Simulation summary

Formula, Space group, Case, Theory, Remark, Result
gas-phase reaction AlH(CH3)2 + CH3CH2OH → Al(CH3CH2O)(CH3)2 + H2, -, -, transition-state theory with Eckart tunneling on PBE0-D3(BJ)//ωB97X-D3(BJ), "the same calculation in ωB97M-V missed its lab check on rates; overstated, as the saddle lies below the reactants", log10 of the bimolecular rate constant in cm³/(molecule·s) at 100 °C (high-pressure limit) -9.6; log10 of the bimolecular rate constant in cm³/(molecule·s) at 200 °C (high-pressure limit) -10.5; log10 of the bimolecular rate constant in cm³/(molecule·s) at 300 °C (high-pressure limit) -11.2; log10 of the bimolecular rate constant in cm³/(molecule·s) at 400 °C (high-pressure limit) -11.6
a-Ga-Zn-O (cation ratio Ga:Zn = 1:2), -, "O atom (bonded to 1 Ga and 2 Zn; 3.69 Å from the defect) at an O vacancy (charge +2; the missing O was bonded to 2 Ga and 2 Zn; nearest metals Zn at 2.1 Å, Ga at 2.2 Å, Ga at 2.5 Å, Zn at 2.6 Å and Zn at 3.1 Å)", r²SCAN, "not checked against measurements; a learned potential made the glass; includes a lasting rearrangement of the glass; without the cell's charged background, about 0.2 eV higher per unit of positive charge; with the core hole its sign may differ", initial-state chemical shift of the O 1s binding energy from its mean in the defect-free film -0.17 eV; initial-state ΔBE(O 1s) vs. the same atom without the defect -0.02 eV
second TS in the aqueous Al-Sb bond-breaking reaction between HF and the AlCl2(H2O)-SbH2 cluster model of AlSb, -, "3 further explicit waters, etchant at 1 mol/L, a path on which the metal first binds the new group; at this point: Al-Sb breaks and 2 H transfers", B3LYP-D4/C-PCM, -, Al(central)–Sb(leaving) bond length 2.802 angstrom; magnitude of the unstable-mode frequency 1179 cm⁻¹
interfacial Os in the Cu(111)/Si3N4(0001) coincidence interface (beta polymorph of Si3N4), -, "one solute atom per 0.50 nm², with Si3N4 strained -0.3% and -0.3% to fit a 9:1 surface-cell match at 0° rotation", r²SCAN, "not checked against measurements; an idealized interface, with no sites tried inside the Si3N4; the conductor would break within itself first; the fracture surfaces are metastable", "ΔE_seg (free surface) for a solute moving from a bulk Cu substitutional site onto the Cu fracture surface, negative if bound 0.09 eV"
RhSi, "Pnma, orthorhombic", "V_Rh–P complex, P with 5 Rh and 3 Si neighbors, one Si leaving its site to form the antisite Si_Rh", r²SCAN, -, Bader charge on P -0.15 e; P Bader volume 13.5 Å³
gaseous MoO2(CH3CH2O)Cl, -, -, ωB97X-D3(BJ), -, magnitude of the dipole moment 3.94 D
clean Ir(111), -, "surface Ir atom (bonded to 9 Ir, and to C and Ru of the adsorbate; 0.2 Å above the adsorbate-free surface's top heavy atom) beside intact adsorbed RuCp2, adsorbate coverage of 0.98 per nm²", r²SCAN ΔSCF on r²SCAN+rVV10 geometries, "its lab check passed, but had no case like this; partly dissociated, with a bond stretched by over 18%; at best metastable, as a reacted form is lower", "Ir 4f7/2 core-level binding energy (CLBE, Fermi-level reference, aligned to one measured peak) 60.41 eV; Ir 4f7/2 relative binding energy (substrate line set to zero) -0.40 eV; initial-state component of the Ir 4f7/2 binding energy shift with respect to the substrate line -0.52 eV; relaxation contribution to the Ir 4f7/2 chemical shift with respect to the substrate peak 0.12 eV"
NiAl, "Pm-3m, cubic", substitutional Sb on the Ni site (Sb_Ni), r²SCAN, -, Bader charge on Sb -1.49 e; atomic magnetic moment of antimony 0 μ_B; trace of the relaxation volume tensor 15.9 Å³; shortest antimony-aluminum distance 2.68 angstrom; shortest antimony-nickel distance 2.84 angstrom